First-principles data

When a neutral Ba vacancy (V(Ba)) in langasite-type Ba3Fe3Si2TaO14 (46-atom supercell, elemental reference states) is calculated with BEEF-vdW (remark: not the ground state; doubtful: it includes the strain energy of another functional's geometry), the formation energy is 8.35 eV.
When a neutral Co vacancy (V(Co)) in Hf3RhCo2 (P4/mmm) (24-atom supercell, elemental reference states) is calculated with r²SCAN+rVV10, the formation energy is 1.98 eV.
We ran PBEsol on a neutral Co vacancy (V(Co)) in Rh4Co (I4/m) (Co-rich limit, 30-atom supercell) and found that its formation energy is 1.66 eV.
When neutral interstitial H (H(i)) in K2GeCl6 (I4/m) (36-atom supercell, elemental reference states) is calculated with PET-OMat-S (machine-learned potential), the formation energy is 0.20 eV.
We ran PBEsol on a neutral Te antisite on the As site (Te(As)) in CrAsTe (P2_13) (24-atom supercell, elemental reference states) and found that its formation energy is 0.26 eV.
When neutral interstitial H (H(i)) in YSc2S3 (P-3m1) (24-atom supercell, elemental reference states) is calculated with PET-OMat-S (machine-learned potential), the formation energy is 0.29 eV.
We ran WC on a neutral Ta vacancy (V(Ta)) (14-fold site) in Ta4Cr3 (P6/mmm) (Cr-rich limit, 28-atom supercell) (remark: doubtful: it includes the strain energy of another functional's geometry) and found that its formation energy is 3.46 eV.
When a neutral W vacancy (next to 6 Te) in W2V2S5Te3 (P3m1) (36-atom cell, from the pure elements) is calculated with r²SCAN+rVV10 (remark: doubtful: it includes the strain energy of another functional's geometry), the formation energy is 2.45 eV.
We ran PBEsol on a neutral Nb vacancy (V(Nb)) (site 1 of 5) in TaNb14Sb (P4/mmm) (32-atom supercell, elemental reference states) and found that its formation energy is 2.95 eV.
When a neutral N vacancy (V(N)) (site 1 of 6) in ScAlN2 (Cm) (36-atom supercell, elemental reference states) is calculated with SCAN (remark: doubtful: it includes the strain energy of another functional's geometry), the formation energy is 4.52 eV.
When a neutral Ge antisite on the Pt site (Ge(Pt)) (site 3 of 3) in Ca2Pt4NiGe3 (P-4m2) (30-atom supercell, elemental reference states) is calculated with PBEsol, the formation energy is 0.84 eV.
We ran PBEsol on a neutral U vacancy (V(U)) in U2AsN2 (P-3m1) (30-atom supercell, elemental reference states) and found that its formation energy is 4.83 eV.
We ran PBEsol on a neutral Ca antisite on the La site (Ca(La)) in CaLa2Cu2Al7 (C2/m) (36-atom supercell, elemental reference states) and found that its formation energy is 0.50 eV.
When a neutral Ge vacancy (V(Ge)) (next to 2 Ge and 2 Sn) in Sn4SiGe3 (Pmm2) (32-atom supercell, elemental reference states) is calculated with TM (remark: doubtful: it includes the strain energy of another functional's geometry), the formation energy is 0.84 eV.
We ran SevenNet-l3i5 (machine-learned potential) on a neutral Sb vacancy (V(Sb)) (site 4 of 5) in InSb5Te9 (P3m1) (45-atom supercell, elemental reference states) (remark: doubtful: it includes the strain energy of another functional's geometry) and found that its formation energy is 1.09 eV.
When a neutral Ba vacancy (V(Ba)) (site 1 of 3) in Ba4SeTe3 (Pmmm) (32-atom supercell, elemental reference states) is calculated with PBEsol (remark: doubtful), the formation energy is 6.16 eV.
When a neutral Pd vacancy (V(Pd)) in Pd3In (P6_3/mmc) (Pd-rich limit, 24-atom supercell) is calculated with PET-OMat-S (machine-learned potential), the formation energy is 1.11 eV.
We ran r2SCAN on a neutral Zn vacancy (V(Zn)) in TiNbZn2 (P4/mmm) (32-atom supercell, elemental reference states) and found that its formation energy is 2.57 eV.
When a neutral Te vacancy (V(Te)) (site 3 of 5) in Sn2Ge4SeTe5 (Pm) (24-atom supercell, elemental reference states) is calculated with r²SCAN+SOC (remark: doubtful: it includes the strain energy of another functional's geometry), the formation energy is 1.20 eV.
We ran HSE06 on a neutral Se vacancy in Ca2Mn2O2SSe (P1) (32-atom cell, from the pure elements) and found that its formation energy is 3.91 eV.
We ran LDA on a neutral Co antisite on the Al site (Co(Al)) (next to 6 Al, 4 Cu and 1 Rh) in RhCoCu2Al6 (P3m1) (30-atom supercell, elemental reference states) (remark: doubtful: it includes the strain energy of another functional's geometry) and found that its formation energy is 1.73 eV.
We ran MACE-MPA-0 (machine-learned potential) on a neutral Ca antisite on the Al site (Ca(Al)) (12-fold site) in CaMn4Al8 (Immm) (26-atom supercell, elemental reference states) and found that its formation energy is 2.72 eV.
We ran SevenNet-0 (machine-learned potential) on a neutral Al vacancy (V(Al)) (site 3 of 6) in PtNiCu2Al6 (P3m1) (30-atom supercell, elemental reference states) and found that its formation energy is 1.26 eV.
We ran HSE06 on a neutral Pb-on-Yb antisite in YbCuPbSe3 (Cmcm) (36-atom cell, from the pure elements) (remark: doubtful: it includes the strain energy of another functional's geometry) and found that its formation energy is 3.48 eV.
When a neutral H interstitial in Zr2N (P-3m1) (27-atom cell, N-rich) is calculated with r2SCAN, the formation energy is -1.24 eV.
When a neutral Zr vacancy (V(Zr)) (11-fold site) in Zr5Zn2Sn (Fmmm) (32-atom supercell, elemental reference states) is calculated with PET-OMat-S (machine-learned potential), the formation energy is 2.03 eV.
When a neutral Ti antisite on the Al site (Ti(Al)) in TiCoAl (Cmcm) (36-atom supercell, elemental reference states) is calculated with SevenNet-0 (machine-learned potential), the formation energy is 0.84 eV.
When a neutral Se antisite on the Pb site (Se(Pb)) (next to 4 S and 2 Te) in Pb8S5SeTe2 (P2/m) (32-atom supercell, elemental reference states) is calculated with PET-OMat-S (machine-learned potential), the formation energy is 1.78 eV.
When a neutral Au antisite on the Na site (Au(Na)) in Na3AuIn2 (Fd-3m) (24-atom supercell, elemental reference states) is calculated with GAM (remark: doubtful: it includes the strain energy of another functional's geometry), the formation energy is -0.37 eV.
When neutral interstitial H (H(i)) in Ca6RuO8 (I4/mmm) (30-atom supercell, elemental reference states) is calculated with r2SCAN (remark: doubtful: the reference from which the result counts may be unsound), the formation energy is 0.10 eV.
When a neutral Sn antisite on the Si site (Sn(Si)) (site 5 of 7) in SnGe4Si7 (P3m1) (36-atom supercell, elemental reference states) is calculated with mBEEF (remark: doubtful: it includes the strain energy of another functional's geometry), the formation energy is 0.27 eV.
When a neutral Ca vacancy (site 2 of 3) in SrCa5Ag6 (P2/m) (24-atom cell, from the pure elements) is calculated with r2SCAN, the formation energy is 0.78 eV.